{"compound": "cobalt palladium silicide CoPdSi2", "space_group": "P21/m", "method": "DFT-PBE", "shortest distance between two atoms [Å]": 2.270}
{"compound": "Ba2ScTaO6", "space_group": "Amm2", "system": "Cl substituting for O (next to 2 Ta), 1 in 18", "method": "WC", "remark": "doubtful: it includes the strain energy of another functional's geometry", "substitution energy [eV]": 3.31}
{"compound": "titanium orthosilicate", "space_group": "C2", "system": "Ga(Si), on 1 of 6 sublattice sites", "method": "DFT (r2SCAN)", "remark": "doubtful: it includes the strain energy of another functional's geometry", "substitution energy [eV]": 5.95}
{"compound": "molybdenum gallium selenide Mo4GaSe8", "space_group": "F-43m", "system": "(001)-oriented surface, 15.2 Å thick film", "method": "DFT (LDA)", "remark": "doubtful", "work function [eV]": 5.07}
{"compound": "NbSiC2", "space_group": "R3m", "method": "DFT (r2SCAN)", "density of states at the Fermi level [states/eV per atom]": 0.467, "mean Fermi velocity [10⁵ m/s]": 3.433}
{"compound": "Na5Cl4Br", "space_group": "C2/m", "system": "K(Na) (site 3 of 3), on 1 of 15 sublattice sites", "method": "HSE06+D3(BJ)", "theoretical widest gap near the Fermi level [eV]": 5.511, "theoretical gap between filled and empty levels [eV]": 5.511}
{"compound": "nickel monosilicide", "system": "(100) thin film, thickness ≈ 8 Å, Ge substituted for the outermost Si", "method": "DFT-PBEsol", "work function [eV]": 4.78}
{"compound": "PdRu3 intermetallic", "space_group": "Pm-3m", "system": "(111)-oriented surface, 4.4 Å thick film", "method": "r2SCAN+rVV10", "remark": "doubtful", "density of states within about 0.2 eV of the Fermi level [states/eV per atom]": 1.470}
{"compound": "La2CCl", "space_group": "R-3m", "method": "DFT-PBE", "density of states within about 0.2 eV of the Fermi level [states/eV per atom]": 0.382, "mean Fermi velocity [10⁵ m/s]": 5.035}
{"compound": "boron nitride", "space_group": "P-6m2", "system": "nanosheet, 2L", "method": "rev-vdW-DF2", "mean distance to the nearest neighbour [Å]": 1.450, "height between the outermost atoms [Å]": 3.301, "mean spacing of the layers [Å]": 3.300}
{"compound": "ZnGeAs2", "system": "(110) film, about 8 Å thick, with Bi for the outermost As", "method": "DFT-PBEsol", "electron affinity [eV]": 4.26}
{"compound": "platinum germanide Pt3Ge", "space_group": "C2/m", "system": "(010)-oriented surface, 7.8 Å thick film", "method": "DFT-PBEsol", "surface energy [J/m2]": 2.04}
{"compound": "3R-MoSe2", "space_group": "R3m", "system": "sheet, 2 layers", "method": "DFT (LDA)", "remark": "doubtful", "ionization energy [eV]": 5.31}
{"compound": "LiNaSi4N6", "space_group": "Cm", "method": "DFT-PBE", "formation energy [eV/atom]": -1.08}
{"compound": "PdNi6AgIn4 intermetallic", "space_group": "Pmm2", "method": "DFT (r2SCAN)", "volume [Å³/atom]": 16.4}
{"compound": "K2O6BrCl", "space_group": "R3m", "system": "neutral K vacancy (site 1 of 2), 70-atom cell", "method": "r2SCAN+rVV10", "remark": "doubtful: the moment doesn't fit the electron count, so bands are partly filled on this k-mesh", "net spin moment of the cell [μB]": 0.748, "largest spin moment on one atom [μB]": 0.018}
{"compound": "tin zinc oxide Sn2ZnO3", "space_group": "P21/m", "method": "HSE06@PBE", "theoretical smallest direct gap [eV]": 1.361}
{"compound": "In4Se3S", "space_group": "P3m1", "system": "v(In)^× (site 1 of 4), 32-atom supercell", "method": "PBE+D3(BJ)", "mean outward shift of the defect site's first shell of neighbours [Å]": -0.763, "largest shift of a host atom [Å]": 1.362}
{"compound": "K2GeAs2", "space_group": "C2/c", "system": "Sn(As), on 1 of 12 sublattice sites", "method": "PET-OMat-S (machine-learned potential)", "substitution energy [eV]": 1.03}
{"compound": "Al2BN3", "system": "sheet", "method": "DFT-PBE", "ionization energy [eV]": 5.34}
{"compound": "GaIn3SbP3", "space_group": "R3m", "method": "DFT (r2SCAN)", "theoretical widest gap near the Fermi level [eV]": 0.406, "theoretical gap between filled and empty levels [eV]": 0.406}
{"compound": "EuAg2Au3 intermetallic", "space_group": "P6/mmm", "method": "DFT-PBEsol", "largest spin moment on one atom [μB]": 6.580, "energy of mixing from EuAu5 and EuAg5 in the P6/mmm structure [meV/atom]": -12.51}
{"compound": "Ru2CoNiAl4", "space_group": "R-3m", "system": "neutral Ni-on-Co antisite, 32-atom cell, from the pure elements", "method": "PET-OMat-S (machine-learned potential)", "formation energy [eV]": -0.13}
{"compound": "HfSSe", "space_group": "P-3m1", "system": "Ge(Hf) (next to 6 S), on 1 of 8 sublattice sites", "method": "r2SCAN+D3(BJ)", "lattice constant a [Å]": 3.665, "lattice constant c [Å]": 12.06, "mean distance from the doped site to its 6 nearest neighbours [Å]": 2.470, "change in volume per atom [%]": -1.155}
{"compound": "low quartz (silica)", "system": "(0001)-oriented surface, 9.1 Å thick film", "method": "PW91", "ionization energy [eV]": 8.45, "measured": "SiO2 (amorphous): ionisation energy = 9.4 eV"}
{"compound": "PtAu", "space_group": "R-3m", "system": "(10-10) surface, 4.9 Å film", "method": "DFT-PBEsol", "density of states within about 0.2 eV of the Fermi level [states/eV per atom]": 1.008}
{"compound": "Cs6Cl5Br", "space_group": "Cmmm", "system": "v(Cl)^× (site 1 of 3), 24-atom supercell", "method": "PBE0", "theoretical widest gap near the Fermi level [eV]": 5.039, "theoretical gap between filled and empty levels [eV]": 0.000}
{"compound": "rock-salt lithium chloride(001) slab", "system": "10.2 Å thick film", "method": "HSE06@PBE", "theoretical band gap [eV]": 7.10, "measured": "bulk LiCl (NaCl structure, Fm-3m): band gap = 9.5 eV (approximate value)"}
{"compound": "dizirconium silicide(101) slab", "space_group": "I4/mcm", "system": "8.2 Å thick film", "method": "DFT (LDA)", "remark": "doubtful: it includes the strain energy of another functional's geometry", "surface energy [J/m2]": 2.38}
{"compound": "hafnium niobium carbide Hf5Nb3C8", "space_group": "P4/mmm", "system": "P(C) (site 5 of 5), doped with 12.5% phosphorus", "method": "DFT-PBE", "density of states within about 0.4 eV of the Fermi level [states/eV per atom]": 0.274}
{"compound": "gallium aluminum arsenide Ga3Al2As5", "space_group": "Cm", "system": "Te(As) (site 4 of 5), on 1 of 15 sublattice sites", "method": "DFT (LDA)", "theoretical widest gap near the Fermi level [eV]": 0.252, "theoretical gap between filled and empty levels [eV]": 0.000, "measured": "Al0.40Ga0.60As (alloy, F-43m): band gap = 1.92 eV (film, 296 K, band-edge photoluminescence peak energy, composition by AES)"}
{"compound": "Li4Nb3Mn3Te2O16", "space_group": "Cm", "system": "neutral O vacancy (site 2 of 12), 28-atom cell", "method": "DFT-PBE", "remark": "not the ground state; doubtful: the moment doesn't fit the electron count, so bands are partly filled on this k-mesh", "net spin moment of the cell [μB]": 14.46, "largest spin moment on one atom [μB]": 3.979}